Calculated properties

According to vdW-DF2, Sb4Se4TeS (P2/m) (-1.5% isotropic strain within the (001) plane) (remark: without LO-TO splitting) has a highest optical phonon frequency at Γ of 185 cm-1.

According to PBEsol+SOC, HfAgGa (P-6m2) has an E_f of -0.30 eV atom⁻¹.

At the DFT-PBEsol level, Cd4SnSb (P4/mmm) (at the lattice parameters of Mg4SnSb) shows an average nearest-neighbor distance of 2.919 Å and an average distance from the Cd site to its 10 nearest neighbors of 3.211 Å.

At the PET-OMAD-S (machine-learned potential) level, ZnCd3Te3Se (R3m) shows a cell volume per atom of 31.0 Å³/atom.